Computed values

PaCs4Se4 [I-42m]
functional: r²SCAN+rVV10
spontaneous magnetization: 0.029 T

Ce3PN5 [I4/mcm]
functional: r2SCAN meta-GGA
spontaneous magnetization: 0.19 T

Co4As3S5 [R3]
functional: r2SCAN meta-GGA
spontaneous magnetization: 0.068 T
spin polarisation at the Fermi level: 100 %

NiFe5Ti6 [Cmmm]
functional: r2SCAN meta-GGA
spontaneous magnetization: 0.15 T
spin polarisation at the Fermi level: 45 %

BaSr15 [P4/mmm]
functional: r2SCAN meta-GGA
spontaneous magnetization: 0.037 T
spin polarisation at the Fermi level: -8 %

Zn2Sr2Ba [C2/m]
functional: r2SCAN meta-GGA
spontaneous magnetization: 0.013 T

La12Cu5In [Immm]
functional: r2SCAN meta-GGA
spontaneous magnetization: 0.013 T
spin polarisation at the Fermi level: -3 %

LaYGe2 [Amm2]
functional: r2SCAN meta-GGA
spontaneous magnetization: 0.027 T
spin polarisation at the Fermi level: 3 %

Mn2NiTe4 [C2/m]
functional: r2SCAN meta-GGA
spontaneous magnetization: 0.44 T
spin polarisation at the Fermi level: 59 %

CeTaO4 [I41/a]
functional: r²SCAN+U
spontaneous magnetization: 0.14 T

Eu3S2F4 [I4/mmm]
functional: r2SCAN meta-GGA
spontaneous magnetization: 1.44 T
spin polarisation at the Fermi level: 100 %

Fe6Si [R-3m]
functional: r2SCAN meta-GGA
spontaneous magnetization: 2.15 T
spin polarisation at the Fermi level: -45 %

PuLi2F8 [I4/mmm]
functional: r²SCAN+U
spontaneous magnetization: 0.17 T

La6GeSb2 [Amm2]
functional: r²SCAN+rVV10
spontaneous magnetization: 0.082 T
spin polarisation at the Fermi level: -7 %

RbAg2MoBr8 [P-1]
functional: r²SCAN+U+rVV10
spontaneous magnetization: 0.076 T
spin polarisation at the Fermi level: 38 %

Nb2VCo9 [P4/mmm]
functional: r2SCAN meta-GGA
spontaneous magnetization: 0.46 T
spin polarisation at the Fermi level: -89 %